Computed values

compound; symmetry; system; functional; result
wurtzite AlN; P6₃mc, no. 186; pair made of a substitutional Sc impurity at the Al site and a substitutional Y impurity at the Al site, charge -1, spin 1/2, about C1 symmetry, nucleus: Al with 4 N at 1.85 to 1.90 Å, 3.16 Å from the atom with the most spin; DFT-HSE06; "²⁷Al nuclear quadrupole coupling constant (NQCC) -2.96 MHz; nuclear quadrupole coupling asymmetry η 0.34; Voronoi spin population of the atom 0.006 electrons; s-orbital spin population in the atom's PAW sphere 0.003 electrons; p-projected spin magnetization within the atom's PAW sphere 0.002 electrons"
corundum (Al₂O₃); -; pair made of a substitutional C impurity at the Al site and a substitutional Zn impurity at the Al site, charge +1, spin 1/2, about C1 symmetry, nucleus: Al with 6 O at 1.83 to 1.99 Å, 1.83 Å from the atom with the most spin; DD-PBE0 on HSE06 geometries; "²⁷Al nuclear quadrupole coupling constant (NQCC) -2.74 MHz; Voronoi spin population of the atom -0.007 electrons"